At the Boltzmann equation in the hybrid HSE06, with Nd's mass set to 88.9 level, orthorhombic BeYNdCaO$_5$ in Pna2$_1$, no. 33 (temperature: 300, mass of: Nd, mass: 88.9) shows a wave-like tunneling fraction of κ$_L$ at 300 K from the HSE06 Boltzmann transport equation with one element's atomic mass altered of 16.28 %, a HSE06-BTE ratio of four-phonon to total scattering for heat-conducting modes at T = 300 K, with the mass of one atomic species altered of 4.7 %, a median mean free path for heat conduction at 300 K from the phonon Boltzmann equation with HSE06 and a modified mass for one element of 28.5 nm, a κ$_L$ along a at 300 K (HSE06 BTE, one element's mass changed) of 3.97 W/(m K), a lattice thermal conductivity along the b axis at 300 K from the Boltzmann transport equation in HSE06 with the atomic mass of one element changed of 3.36 W/(m K) and a lattice thermal conductivity along the c axis at 300 K (BTE, HSE06) with the atomic mass of one element altered of 4.21 W/(m K).
At the Boltzmann equation in the hybrid HSE06, with P's mass set to 74.9 level, monoclinic ordered BeSiAs$_{1.5}$P$_{0.5}$ in C2, no. 5 (temperature: 300, mass of: P, mass: 74.9) shows a wave-like tunneling fraction of κ$_L$ at 300 K from the HSE06 Boltzmann transport equation with one element's atomic mass altered of 0.11 %, a HSE06-BTE ratio of four-phonon to total scattering for heat-conducting modes at T = 300 K, with the mass of one atomic species altered of 15.0 %, a median mean free path for heat conduction at 300 K from the phonon Boltzmann equation with HSE06 and a modified mass for one element of 406.3 nm, a κ$_L$ along a at 300 K (HSE06 BTE, one element's mass changed) of 152.31 W/(m K), a lattice thermal conductivity along the b axis at 300 K from the Boltzmann transport equation in HSE06 with the atomic mass of one element changed of 137.82 W/(m K) and a lattice thermal conductivity along the c axis at 300 K (BTE, HSE06) with the atomic mass of one element altered of 138.62 W/(m K).
At the Boltzmann equation in the hybrid HSE06, with Ca's mass set to 207.2 level, Ca2Sb2O7 in Imma (temperature: 300, mass of: Ca, mass: 207.2) shows a wave-like tunneling fraction of κ$_L$ at 300 K from the HSE06 Boltzmann transport equation with one element's atomic mass altered of 30.00 %, a HSE06-BTE ratio of four-phonon to total scattering for heat-conducting modes at T = 300 K, with the mass of one atomic species altered of 20.0 %, a median mean free path for heat conduction at 300 K from the phonon Boltzmann equation with HSE06 and a modified mass for one element of 1.8 nm, a κ$_L$ along a at 300 K (HSE06 BTE, one element's mass changed) of 1.69 W/(m K), a lattice thermal conductivity along the b axis at 300 K from the Boltzmann transport equation in HSE06 with the atomic mass of one element changed of 1.96 W/(m K) and a lattice thermal conductivity along the c axis at 300 K (BTE, HSE06) with the atomic mass of one element altered of 1.50 W/(m K).
According to Boltzmann equation in the hybrid HSE06, with Zr's mass set to 178.5, BaZr(BO3)2 in R-3c (temperature: 300, mass of: Zr, mass: 178.5) has a wave-like tunneling fraction of κ$_L$ at 300 K from the HSE06 Boltzmann transport equation with one element's atomic mass altered of 14.90 %, a HSE06-BTE ratio of four-phonon to total scattering for heat-conducting modes at T = 300 K, with the mass of one atomic species altered of 27.0 %, a median mean free path for heat conduction at 300 K from the phonon Boltzmann equation with HSE06 and a modified mass for one element of 8.9 nm, a κ$_L$ along a at 300 K (HSE06 BTE, one element's mass changed) of 2.37 W/(m K), a lattice thermal conductivity along the b axis at 300 K from the Boltzmann transport equation in HSE06 with the atomic mass of one element changed of 2.37 W/(m K) and a lattice thermal conductivity along the c axis at 300 K (BTE, HSE06) with the atomic mass of one element altered of 1.85 W/(m K).
At the Boltzmann equation in the hybrid HSE06, with Al's mass set to 114.8 level, alpha-AlF$_3$ in R$\bar{3}$c, no. 167 (temperature: 300, mass of: Al, mass: 114.8) shows a wave-like tunneling fraction of κ$_L$ at 300 K from the HSE06 Boltzmann transport equation with one element's atomic mass altered of 3.10 %, a HSE06-BTE ratio of four-phonon to total scattering for heat-conducting modes at T = 300 K, with the mass of one atomic species altered of 8.5 %, a median mean free path for heat conduction at 300 K from the phonon Boltzmann equation with HSE06 and a modified mass for one element of 12.6 nm, a κ$_L$ along a at 300 K (HSE06 BTE, one element's mass changed) of 10.59 W/(m K), a lattice thermal conductivity along the b axis at 300 K from the Boltzmann transport equation in HSE06 with the atomic mass of one element changed of 10.59 W/(m K) and a lattice thermal conductivity along the c axis at 300 K (BTE, HSE06) with the atomic mass of one element altered of 13.14 W/(m K).
According to Boltzmann equation in the hybrid HSE06, with Mg's mass set to 65.4, SrMg2Sb2 in P-3m1 (temperature: 300, mass of: Mg, mass: 65.4) has a wave-like tunneling fraction of κ$_L$ at 300 K from the HSE06 Boltzmann transport equation with one element's atomic mass altered of 1.60 %, a HSE06-BTE ratio of four-phonon to total scattering for heat-conducting modes at T = 300 K, with the mass of one atomic species altered of 7.5 %, a median mean free path for heat conduction at 300 K from the phonon Boltzmann equation with HSE06 and a modified mass for one element of 22.3 nm, a κ$_L$ along a at 300 K (HSE06 BTE, one element's mass changed) of 4.14 W/(m K), a lattice thermal conductivity along the b axis at 300 K from the Boltzmann transport equation in HSE06 with the atomic mass of one element changed of 4.14 W/(m K) and a lattice thermal conductivity along the c axis at 300 K (BTE, HSE06) with the atomic mass of one element altered of 3.48 W/(m K).
At the Boltzmann equation in the hybrid HSE06, with Al's mass set to 114.8 level, Cu2InAlSe4 in I-4 (temperature: 300, mass of: Al, mass: 114.8) shows a wave-like tunneling fraction of κ$_L$ at 300 K from the HSE06 Boltzmann transport equation with one element's atomic mass altered of 2.26 %, a HSE06-BTE ratio of four-phonon to total scattering for heat-conducting modes at T = 300 K, with the mass of one atomic species altered of 15.9 %, a median mean free path for heat conduction at 300 K from the phonon Boltzmann equation with HSE06 and a modified mass for one element of 223.4 nm, a κ$_L$ along a at 300 K (HSE06 BTE, one element's mass changed) of 5.51 W/(m K), a lattice thermal conductivity along the b axis at 300 K from the Boltzmann transport equation in HSE06 with the atomic mass of one element changed of 5.51 W/(m K) and a lattice thermal conductivity along the c axis at 300 K (BTE, HSE06) with the atomic mass of one element altered of 6.32 W/(m K).
According to Boltzmann equation in the hybrid HSE06, with Sn's mass set to 28.1, spinel Sn$_3$N$_4$ (temperature: 300, mass of: Sn, mass: 28.1) has a wave-like tunneling fraction of κ$_L$ at 300 K from the HSE06 Boltzmann transport equation with one element's atomic mass altered of 1.82 %, a HSE06-BTE ratio of four-phonon to total scattering for heat-conducting modes at T = 300 K, with the mass of one atomic species altered of 2.0 %, a median mean free path for heat conduction at 300 K from the phonon Boltzmann equation with HSE06 and a modified mass for one element of 263.2 nm, a κ$_L$ along a at 300 K (HSE06 BTE, one element's mass changed) of 68.88 W/(m K), a lattice thermal conductivity along the b axis at 300 K from the Boltzmann transport equation in HSE06 with the atomic mass of one element changed of 68.88 W/(m K) and a lattice thermal conductivity along the c axis at 300 K (BTE, HSE06) with the atomic mass of one element altered of 68.88 W/(m K).
According to Boltzmann equation in the hybrid HSE06, with Te's mass set to 96, rhombohedral Y$_6$TeO$_{12}$ in R$\bar{3}$, no. 148 (temperature: 300, mass of: Te, mass: 96.0) has a wave-like tunneling fraction of κ$_L$ at 300 K from the HSE06 Boltzmann transport equation with one element's atomic mass altered of 7.46 %, a HSE06-BTE ratio of four-phonon to total scattering for heat-conducting modes at T = 300 K, with the mass of one atomic species altered of 7.3 %, a median mean free path for heat conduction at 300 K from the phonon Boltzmann equation with HSE06 and a modified mass for one element of 43.5 nm, a κ$_L$ along a at 300 K (HSE06 BTE, one element's mass changed) of 5.27 W/(m K), a lattice thermal conductivity along the b axis at 300 K from the Boltzmann transport equation in HSE06 with the atomic mass of one element changed of 5.27 W/(m K) and a lattice thermal conductivity along the c axis at 300 K (BTE, HSE06) with the atomic mass of one element altered of 6.68 W/(m K).
At the Boltzmann equation in the hybrid HSE06, with Cu's mass set to 197 level, delafossite CuLaO$_2$ (temperature: 300, mass of: Cu, mass: 197.0) shows a wave-like tunneling fraction of κ$_L$ at 300 K from the HSE06 Boltzmann transport equation with one element's atomic mass altered of 0.88 %, a HSE06-BTE ratio of four-phonon to total scattering for heat-conducting modes at T = 300 K, with the mass of one atomic species altered of 11.1 %, a median mean free path for heat conduction at 300 K from the phonon Boltzmann equation with HSE06 and a modified mass for one element of 104.2 nm, a κ$_L$ along a at 300 K (HSE06 BTE, one element's mass changed) of 10.61 W/(m K), a lattice thermal conductivity along the b axis at 300 K from the Boltzmann transport equation in HSE06 with the atomic mass of one element changed of 10.61 W/(m K) and a lattice thermal conductivity along the c axis at 300 K (BTE, HSE06) with the atomic mass of one element altered of 20.82 W/(m K).
According to Boltzmann equation in the hybrid HSE06, with Sr's mass set to 40.1, orthorhombic Nb$_2$SrO$_6$ in Pbcn, no. 60 (temperature: 300, mass of: Sr, mass: 40.1) has a wave-like tunneling fraction of κ$_L$ at 300 K from the HSE06 Boltzmann transport equation with one element's atomic mass altered of 17.21 %, a HSE06-BTE ratio of four-phonon to total scattering for heat-conducting modes at T = 300 K, with the mass of one atomic species altered of 6.6 %, a median mean free path for heat conduction at 300 K from the phonon Boltzmann equation with HSE06 and a modified mass for one element of 17.0 nm, a κ$_L$ along a at 300 K (HSE06 BTE, one element's mass changed) of 2.64 W/(m K), a lattice thermal conductivity along the b axis at 300 K from the Boltzmann transport equation in HSE06 with the atomic mass of one element changed of 2.13 W/(m K) and a lattice thermal conductivity along the c axis at 300 K (BTE, HSE06) with the atomic mass of one element altered of 4.70 W/(m K).
According to Boltzmann equation in the hybrid HSE06, with Sr's mass set to 40.1, trigonal Sr$_2$GeO$_4$ in P$\bar{3}$m1, no. 164 (temperature: 300, mass of: Sr, mass: 40.1) has a wave-like tunneling fraction of κ$_L$ at 300 K from the HSE06 Boltzmann transport equation with one element's atomic mass altered of 17.17 %, a HSE06-BTE ratio of four-phonon to total scattering for heat-conducting modes at T = 300 K, with the mass of one atomic species altered of 16.9 %, a median mean free path for heat conduction at 300 K from the phonon Boltzmann equation with HSE06 and a modified mass for one element of 5.1 nm, a κ$_L$ along a at 300 K (HSE06 BTE, one element's mass changed) of 1.57 W/(m K), a lattice thermal conductivity along the b axis at 300 K from the Boltzmann transport equation in HSE06 with the atomic mass of one element changed of 1.57 W/(m K) and a lattice thermal conductivity along the c axis at 300 K (BTE, HSE06) with the atomic mass of one element altered of 3.54 W/(m K).